DFT results

[PET-OMAD-S (machine-learned potential)] rhombohedral ZnInSbTe in R3m: formation energy = -0.2 eV/atom
[PET-OMat-S (machine-learned potential)] monoclinic Zn4SSeTe2 in C2/m: formation energy = -0.3 eV/atom